Compound  System  Functional  Remark  ¹⁷O quadrupolar coupling constant C_Q [MHz]  Quadrupole asymmetry parameter η
amorphous oxide with a metal composition of In:Ga:Zn = 5:1:3  O atom (bonded to 3 In and 1 Zn; 2.68 Å from the defect) at an O vacancy with one H 3.7 Å away (charge +1; as H on metal; the missing O was bonded to 3 In and 1 Zn; the metals nearest to the vacant site are Zn at 1.6 Å, In at 2.1 Å, In at 2.6 Å, Zn at 3.0 Å and In at 3.0 Å)  DFT-r2SCAN  such values missed their lab check; a learned potential made the glass  1.71  0.67
amorphous gallium-zinc oxide (1:1 Ga:Zn)  O atom (bonded to 2 Ga and 1 Zn at 1.83 to 1.94 Å), defect-free, quenched sample 8  DFT-r2SCAN  such values missed their lab check; a learned potential made the glass  5.25  0.37